Simulation summary

When a neutral oxygen vacancy in HoO6OsSr2 (No. 87) is calculated with DFT (r2SCAN) (remark: 4f moments left out), the ΔM_tot per vacancy is 0.00 Bohr magnetons. We ran DFT (r2SCAN) on a neutral vanadium vacancy in C2TiV (No. 166) and found that its ΔM_tot per vacancy is 0.00 Bohr magnetons. We ran hybrid DFT (HSE06) on a neutral O vacancy in TiAs2O5 (Pbcn) and found that its ΔM_tot per vacancy is 0.00 Bohr magnetons. When a neutral tellurium vacancy in As2GaLi2NaSr2Te2 (No. 14) is calculated with r2SCAN+rVV10, the ΔM_tot per vacancy is 0.00 Bohr magnetons. When a neutral oxygen vacancy in double perovskite Eu2HoO6Ta is calculated with DFT (r2SCAN) (remark: 4f moments left out), the ΔM_tot per vacancy is 0.00 Bohr magnetons. When a neutral zinc vacancy in N4Ti3Zn (No. 160) is calculated with DFT (r2SCAN), the ΔM_tot per vacancy is 0.00 Bohr magnetons. When a neutral nitrogen vacancy in CaGd3N8Tb4 (No. 139) is calculated with DFT (r2SCAN) (remark: 4f moments left out), the ΔM_tot per vacancy is 2.82 Bohr magnetons. When a neutral O vacancy in Sr8CuNiFe2Ge4O24 (P4mm) is calculated with DFT (r2SCAN), the ΔM_tot per vacancy is 1.27 Bohr magnetons.